Calculated properties

At the r²SCAN level, BaAg2PdF6 in C2/m, monoclinic shows a C44 of 18.4 GPa, a C55 of 22.0 GPa, a C66 of 12.8 GPa, a C15 of -18.1 GPa, a C25 of -10.6 GPa and a C35 of -14.6 GPa.
At the r2SCAN+rVV10 level, Rb2Pb3I8 in C2/m shows a calculated E_g (direct) of 3.19 eV and a calculated band-gap energy (incl. SOC) of 2.37 eV.